Crystal & Symmetry & System & Functional & Remark & Surface energy σ [J/m^2] \\
\hline
Ga3 Mg3 Ni1(010) slab & C2/m & NM calculation & r2SCAN & perhaps lowered by a distortion & 1.01 \\
cubic Na2MoO4(311) slab & - & - & r2SCAN & - & 0.67 \\
Al1 Os4 Sb1 Ti2(112) slab & P4/mmm & - & r2SCAN & - & 2.55 \\
TlO(OH) & R3m & (11-20) surface & r2SCAN+rVV10 & - & 0.90 \\
Be6 Ni5(112) slab & Immm & NM calculation & r2SCAN & - & 2.55 \\
NaCdAlP2 & P2/m & (001) surface & r2SCAN & - & 0.47 \\
B24 Br4 Cs3 K9 O40(20-1) slab & Cm & - & r2SCAN & may be polar & 0.57 \\
Bi2 S1(0001) slab & P-3m1 & - & r2SCAN+rVV10 & - & 0.15 \\